Computed values

With HSE06-D3(BJ)//r²SCAN+rVV10, we obtain for the reaction Cu(NMe3)* + 2 Cl* → Cu vacancy + CuCl2(NMe3)(g) at a top Cu atom (originally bonded to 4 Cl) on CuCl2(001) (1.67 nm² cell) (remark: not checked against measurements; a lower magnetic state may exist; a state may be metastable; its electronic state is in doubt) an E_des of the etch product of 2.47 eV. Calculations on Mo(CH₂CHCH₂)(CO)(ads) → Mo(CH₂CHCH₂)(ads) + CO(ads) on Mo(110) with optB88-vdW//rev-vdW-DF2 (remark: the same calculation in rev-vdW-DF2 missed its lab check) yield an energy barrier for the surface reaction from the adsorbed initial state of 0.95 eV. Calculations on the aqueous cleavage of the Si-Si bond of SiH3-SiH3 (a cluster model of silicon) by HF with HCl (3 further explicit waters, etchant at 1 mol/L, its parts already together, direct path with no adduct) with DLPNO-CCSD(T)/CBS//B3LYP-D4 plus ωB97M-V/SMD solvation (remark: this method missed its lab check) yield a free energy of the pre-reaction complex with respect to the isolated reactants at 25 °C of 33.5 kJ/mol, a Gibbs free energy of the transition state (Si–F formation, Si–Si cleavage and 2 H transfers) relative to the separated reactants at 25 °C of 118.5 kJ/mol and a Gibbs energy ΔG of the post-reactive complex relative to the reactants at infinite separation (25 °C) of -66.9 kJ/mol. With optB88-vdW//rev-vdW-DF2, we obtain for the SiCl₂ adsorbate on W(110) (remark: the same calculation in rev-vdW-DF2 missed its lab check on binding energies; some starts fell apart, so it may be short-lived) a harmonic Gibbs free energy of adsorption at 10 Pa and 200 °C of -1.64 eV, a harmonic Gibbs free energy of adsorption at 10 Pa and 300 °C of -1.38 eV and a harmonic Gibbs free energy of adsorption at 10 Pa and 400 °C of -1.12 eV.